Simulation summary

Compound; Space group; Functional; Volume per atom [Å3/atom]
AuNb₄C₃; P6₃/mmc; DFT (LDA); 13
SnSi₂O₆; P1̄; r2SCAN+rVV10; 13
ScKSeS; R3m; HSE06+D3; 23
Sc5ZrN6; C2/m; DFT (r2SCAN); 11